Simulation summary

| formula | space group | system | theory | remark | result |
|---|---|---|---|---|---|
| Ba3SrSb4O14 | No. 38 | - | MACE-MPA-0 (machine-learned potential) | - | E_form -2.13 eV/atom |
| Co4Zn intermetallic | No. 87 | (110) face, 3.9 Å film | DFT-PBEsol | - | theoretical band gap 0.00 eV |
| Fe4Ni5 | I4/mmm | - | DFT-r2SCAN | - | E_form -0.08 eV/atom |
| Pb4S2SeTe | C2 | neutral Te-on-Pb antisite (next to 3 S, 1 Se and 2 Te), 32-atom cell | DFT-HSE06 | - | mean radial displacement of the defect's first coordination shell (positive outward) 0.084 Å; largest displacement magnitude among host-lattice atoms 0.642 Å |
| Pt3Te8 | R-3 | (0001) surface, 3.6 Å film | r2SCAN+SOC | doubtful: it includes the strain energy of another functional's geometry | surface energy 0.31 J/m^2 |
| LiSrBi | Pnma | (100) surface, 12.1 Å film | HSEsol | doubtful: the cells may differ in a second way, such as a distortion that only some of them made, so their differences needn't come from the stated change | theoretical band gap 0.91 eV |
| Li2EuGeS4 | No. 121 | - | optPBE-vdW | doubtful: it includes the strain energy of another functional's geometry | E_form -1.38 eV/atom |
| HgZn5Se6 | R3 | neutral Zn interstitial, 24-atom cell, from the pure elements | TM | doubtful: it includes the strain energy of another functional's geometry | E_f 1.81 eV |
| RhAl6Ge2 (rhodium aluminum germanide) | No. 157 | neutral Ge vacancy defect (VGe), 54-atom cell, from the pure elements | DFT-PBEsol | doubtful | E_f 1.17 eV |
| RuPtO4 (ruthenium platinum oxide) | No. 14 | - | PBEsol+DMFT | - | maximum long-time d-shell magnetic moment in the paramagnetic phase 1.011 Bohr magnetons; largest instantaneous d-shell magnetic moment 1.734 Bohr magnetons; m*/m_band 2.516 |
| Ag3TaSSe3 | No. 160 | Pb dopant on an Ag site (PbAg), 1 in 12 | DD-RSH-CAM | - | theoretical maximum gap around the Fermi energy 1.636 eV; theoretical energy of the lowest unoccupied state relative to the highest occupied state 1.451 eV; total spin magnetic moment of the cell 1 Bohr magnetons; maximum local spin moment 0.267 Bohr magnetons |
| RuGa2 intermetallic | No. 70 | (001) face, 10.8 Å film | DFT-HSE06 | - | work function Φ 4.26 eV |